DFT results

According to PBEsol, diffusion of Zn along the boundary of a Σ7 (321)[-111] symmetric tilt bicrystal of fcc Al (remark: the same calculation in r2SCAN missed its lab check) has a Zn_Al–V_Al pair migration barrier along [-111] of 0.65 eV, a Zn_Al–V_Al pair migration barrier along [1-45] of 0.65 eV, an Em of the Zn interstitial/interstitialcy along [-111] of 0.81 eV and an Em of the Zn interstitial/interstitialcy along [1-45] of 0.85 eV.